DFT results

splitting of surface-bound C$_{6}$H$_{6}$ into surface-bound cyclo[CCHCHCHCHCH] and one H adatom on the (10$\bar{1}$5) face of ruthenium
functional: rev-vdW-DF2
C-H distance in the transition state (breaking bond): 1.51 Å
magnitude of the transition state's imaginary frequency (rigid slab): 805 cm-1
net Bader charge on the adsorbate in the transition state: -0.61 e
zero-point correction to the forward barrier: -0.18 eV